When the FeCoB2 (100) surface (No. 31) (7.5 Å thin film) is calculated with DFT-PBE, the total magnetic moment per atom is 0.29 Bohr magnetons per atom.

We ran DFT-PBEsol on RbLaO2 (R-3m) and found that its calculated width of the largest electronic gap close to EF is 3.443 eV and its calculated E_LUMO − E_HOMO is 3.443 eV.

We ran PET-MAD-S 1.6 (machine-learned potential) on W6Mo (No. 12) and found that its V/N is 15.9 Å³ per atom.

We ran DFT-PBEsol on a Pb dopant on a Nb site (site 5 of 5) in Ta3Nb5N8 (No. 6) (10% Pb substitution) and found that its unit-cell parameter a is 5.163 Å, its b lattice parameter is 5.577 Å, its lattice parameter c is 5.969 Å, its mean distance between the dopant and its 6 nearest neighbours is 2.418 Å and its change in cell volume per atom is 2.875 %.

When the Cs2InAlBr4Cl2 (100) surface (No. 139) (7.9 Å thin film) is calculated with HSE06@PBE (remark: doubtful: the cells may differ in a second way, such as a distortion that only some of them made, so their differences needn't come from the stated change), the E_vac − E_CBM is 2.15 eV.

When a Ge dopant on an As site (site 5 of 6) in In2AlAs3 (No. 156) (1 of 24 replaced) is calculated with DFT (r2SCAN), the unit-cell parameter a is 4.207 Å, the lattice parameter c is 20.78 Å, the mean distance between the dopant and its 4 nearest neighbours is 2.596 Å and the change in cell volume per atom is -0.015 %.

When Na4SiGeO6 (Cm) is calculated with DFT-PBE, the speed of sound (longitudinal, polycrystalline) is 5.846 km/s, the S-wave velocity of the polycrystalline material is 3.275 km/s and the ΘD (elastic) is 451.7 K.

We ran PET-OMat-S (machine-learned potential) on SnSi3Ge4 (No. 215) and found that its VRH shear modulus G is 43.74 GPa, its Hill-averaged Young's modulus is 106.6 GPa and its E_mix (ref. SiGe and SnGe, both F-43m) is 39.66 meV/atom.

When a (010) film of PbCO3 (about 8 Å thick, with S for the outermost O) is calculated with WC, the E_vac − E_CBM is 3.41 eV.

We ran DFT (LDA) on MgCd2Zn3O6 (No. 146) (remark: doubtful: it includes the strain energy of another functional's geometry) and found that its E_mix (ref. MgZnO2 and CdZnO2, both P3m1) is -2.911 meV/atom.

When a sheet of LaOI (P4/nmm) (1 layer) is calculated with PBE+D3(BJ), the ionization energy is 6.54 eV.

When Se substituting for S in SbSI (Pnma) (1 in 8) is calculated with PBE+D3(BJ), the energy of substitution is 0.22 eV.